Computed values

With DFT-r2SCAN, we obtain for ScRhGe (Pnma) a color coordinate L* of 75, a CIELAB red-green coordinate a* of -3, a color parameter b* of 2 and a CIE 1976 a,b chroma of 4.
With DFT-r2SCAN, we obtain for ZrMn10Si2 (P21) a ρλ along the worst axis of 54.2 ×10⁻¹⁶ Ω m² and a transport spin polarization P_t of -18 %.
With r²SCAN+rVV10, we obtain for C15H15CuNO5 (P2_1) a ΔE_hull of 181 meV/atom, a cohesive energy of 5.01 eV per atom and a volumetric mass density of 1.74 g/cc.
Calculations on Fe3PdP2 (Pmc2_1) with DFT-r2SCAN yield an iron 3d occupation number per atom of 6.9, an E_F-referenced center of mass of the occupied Fe 3d partial DOS of -2.41 eV, a palladium 4d occupation number per atom of 9.1, an E_F-referenced center of mass of the occupied Pd 4d partial DOS of -3.83 eV, a phosphorus 3p occupation number per atom of 3.7 and an E_F-referenced center of mass of the occupied P 3p partial DOS of -5.46 eV.
With DFT-r2SCAN, we obtain for NiIr (C2/m) (remark: metallic, and in good metals electrons carry most of the heat) a bulk-to-shear modulus ratio of 2.06, a longitudinal sound velocity of 5.40 km/s, a speed of sound (transverse waves) of 2.93 km/s, an average sound velocity of 3.27 km/s, a Debye temperature θ_D of 419 K and a κ_L,min of 1.2 W/mK.
With DFT-r2SCAN, we obtain for Ba2RhGa7 (P-4m2) an average Ba Bader charge of 1.21 e, an average Rh Bader charge of -0.82 e and an average Ga Bader charge of -0.23 e.
With DFT-r2SCAN, we obtain for scheelite-type sodium perrhenate a C16 of 0.0 GPa.
Calculations on ScPd2Si (Cmcm) with DFT-r2SCAN yield a modulus of the palladium nuclear quadrupole coupling e²Qq/h of 95.6 MHz, a highest NQR transition frequency for Pd of 27.9 MHz, an EFG V_zz (Si) of -1.06 ×10²¹ V/m² and an asymmetry parameter of the electric field gradient at Si of 0.96.
Calculations on ZrMn12 (C2) with DFT-r2SCAN yield a zirconium 4d occupation number per atom of 3.3, an E_F-referenced center of mass of the occupied Zr 4d partial DOS of -1.84 eV, a manganese 3d occupation number per atom of 5.6 and an E_F-referenced center of mass of the occupied Mn 3d partial DOS of -3.33 eV.
With DFT-HSE06, we obtain for Ba2Se3 (C2/m) a computed E_gap of 2.07 eV.
With DFT-r2SCAN, we obtain for Pd8Ga2B (C2/m) an interband ε_2 averaged over 800–2500 nm of 39.
With r²SCAN+rVV10, we obtain for Sr3AsN (P2_1/m) an EFG V_zz (As) of 5.29 ×10²¹ V/m², an asymmetry parameter of the electric field gradient at As of 0.02, a modulus of the arsenic nuclear quadrupole coupling e²Qq/h of 39.8 MHz, a highest NQR transition frequency for As of 19.9 MHz, an EFG V_zz (N) of 2.09 ×10²¹ V/m² and an asymmetry parameter of the electric field gradient at N of 0.77.
Calculations on La2NiPt6B (R-3m) with DFT-r2SCAN yield a Pt–B nearest-neighbor distance of 2.11 Å, a Ni–Pt nearest-neighbor distance of 2.56 Å and a La–Pt nearest-neighbor distance of 3.07 Å.
Calculations on Cs2AgHgBr5 (Cmc2_1) with r²SCAN+rVV10 yield an Ag–Br nearest-neighbor distance of 2.59 Å, a Hg–Br nearest-neighbor distance of 2.64 Å and a Cs–Br nearest-neighbor distance of 3.50 Å.
With DFT-r2SCAN, we obtain for Ra2LaNbO6 (C2/m) a volume of 16.8 Å3/atom.
Calculations on NaCuCl2 (Pnma) with DFT-r2SCAN yield a volume of 22.8 Å3/atom.
With r²SCAN+rVV10, we obtain for C17H12Mn2O5 (Pmn21) a ΔE_f of -0.25 eV per atom.
Calculations on Li3Mg2AuO6 (C2/m) with DFT-r2SCAN yield a valence-band separation E_v1 − E_v2 of 0.17 eV.
Calculations on L21 Cu2HfAl with DFT-r2SCAN yield an ε_2^inter(3 eV) of 10 and an ε_2^inter(5 eV) of 11.
Calculations on BaPb2Sb2 (R-3m) with r²SCAN+rVV10 yield a percentage of solar radiation absorbed by an opaque slab of 51 %, a daylight transmittance of a 10 nm film of 17 %, an energy width ΔE of the hyperbolic window of 0.00 eV and an interband ε_2 averaged over 800–2500 nm of 6.3.
Calculations on TiHg (P4/mmm) with DFT-r2SCAN yield a titanium 3d occupation number per atom of 3.1, an E_F-referenced center of mass of the occupied Ti 3d partial DOS of -1.37 eV, a mercury 5d occupation number per atom of 9.9 and an E_F-referenced center of mass of the occupied Hg 5d partial DOS of -7.88 eV.
With DFT-r2SCAN, we obtain for Ba3Zn4Ga2 (C2/m) a Ba 5d projected DOS at the Fermi level (states/eV per Ba atom) of 0.95, a Zn 3d projected DOS at the Fermi level (states/eV per Zn atom) of 0.012, a Ga 4s projected DOS at the Fermi level (states/eV per Ga atom) of 0.030 and a Ga 4p projected DOS at the Fermi level (states/eV per Ga atom) of 1.26.
With DFT-r2SCAN, we obtain for LaPd3Ga9 (C2/m) a plasma frequency ω_p of 4.31 eV, a Fermi velocity v_F (rms) of 5.99 ×10⁵ m/s, a λ × ρ_0 of 17.5 ×10⁻¹⁶ Ω m², a minimum plasma frequency of 4.13 eV, a largest principal plasma frequency of 4.62 eV and an electrical resistivity times electron mean free path (ρ·λ) for transport along the best axis of 15.5 ×10⁻¹⁶ Ω m².
With r²SCAN+rVV10 shifted to the HSE06 gap, we obtain for Cs2Tl2TeSe2 (C2/m) a long-wavelength refractive index of 3.04, an ε_∞ of 9.26, an index of refraction at 589 nm of 3.21, a Δn(λ → ∞) of 1.788, an optical birefringence at 589 nm of 1.685 and a photon energy at which the direct absorption coefficient reaches 1 μm⁻¹ of 1.17 eV.